Calculated properties

6-atom Mg cluster on the bare MgO(100) surface, lowest-energy 3D or upright configuration / r²SCAN+rVV10 / shortest Mg-Mg distance within the cluster: 2.92 Å / shortest distance to a surface O atom: 2.11 Å / net Hirshfeld spin moment on the cluster: 1.1 μB / adhesion energy against the free cluster frozen in this shape (positive if bound): 2.79 eV
a 3-atom Mg cluster on bare β-Mo2N(001), lowest flat-lying form / GGA-PBEsol / shortest Mg-Mg distance within the cluster: 3.09 Å / shortest distance to a surface N atom: 2.10 Å / net Bader charge on the cluster: 2.85 e / net Hirshfeld spin moment on the cluster: 0.0 μB / adhesion energy against the free cluster frozen in this shape (positive if bound): 5.69 eV